* Sc2Ga3Sn3 (Pmmm, no. 47): r²SCAN formation energy -0.33 eV/atom
* Mg3ZnBi (P21/m, no. 11): r²SCAN formation energy -0.12 eV/atom
* FeRh6B3 (Cm, no. 8): r²SCAN formation energy -0.29 eV/atom
* KAg2AsSe3S (Cm, no. 8): r²SCAN+rVV10 formation energy -0.41 eV/atom
* Fr2IrCl6 (Fm-3m, no. 225): r²SCAN+rVV10 formation energy -1.52 eV/atom
* Ca8PdPt2 (Cm, no. 8): r²SCAN formation energy -0.55 eV/atom
* CoRh6Pt5 (Immm, no. 71): r²SCAN formation energy -0.04 eV/atom
* Ba3Mn2O5F2 (I4/mmm, no. 139): r²SCAN+U formation energy -2.94 eV/atom
* YAu8 (I4/mmm, no. 139): r²SCAN formation energy -0.29 eV/atom
* Ba2SrHf2O7 (I4/mmm): r²SCAN formation energy -3.50 eV/atom
* La3Rh7Zn2 (R-3m, no. 166): r²SCAN formation energy -0.67 eV/atom
* Tc2As3 (P-1, no. 2): r²SCAN formation energy -0.32 eV/atom
* TmNi2Al3 (P6/mmm, no. 191): r²SCAN formation energy -0.70 eV/atom
* LaSmNI2Br (C2/m, no. 12): r²SCAN+rVV10 formation energy -1.92 eV/atom
* NaCO2Br (C2/m): r²SCAN formation energy -1.51 eV/atom
* TaNb2Zn (P4mm): r²SCAN formation energy -0.03 eV/atom
* AuGa4Se7 (Pmn21, no. 31): r²SCAN+rVV10 formation energy -0.47 eV/atom
* AgTa2O6 (C2/m): r²SCAN formation energy -2.38 eV/atom
* Ti4Ge2CO (P-3m1, no. 164): r²SCAN formation energy -1.20 eV/atom
* LuMg3Rh4 (R-3m): r²SCAN formation energy -0.64 eV/atom
* Sr3Pd7Au2 (R-3m, no. 166): r²SCAN formation energy -0.61 eV/atom
* Na2LiPSe4 (I-4, no. 82): r²SCAN+rVV10 formation energy -0.89 eV/atom
* Hf6CuZn5 (Immm, no. 71): r²SCAN formation energy -0.20 eV/atom
* Rb2KNpF6 (P21/c, no. 14): r²SCAN formation energy -3.40 eV/atom